Simulation summary

* ordinary Si-O bond in the near-interface region of a-SiO2 on a-InGaZnO4, model 2, 2.1 Å into the amorphous SiO2 from interface 1, total charge 0, reaction: Si-O + HCl → Si-Cl + H-O: r2SCAN+rVV10 (remark: one path at one site in one model; may include a change elsewhere in the stack; not checked against measurements) forward barrier 1.54 eV, reverse barrier 0.25 eV, reaction energy (final less initial state) 1.30 eV
* a regular In-O bond near the interface of amorphous Al2O3 on amorphous InGaZnO4, 3.3 Å into the amorphous InGaZnO4 from interface 2, total charge 0, reaction: In-O + H2O → In-OH + H-O: HISS (remark: one path at one site in one model; may include a change elsewhere in the stack; not checked against measurements) forward barrier 0.50 eV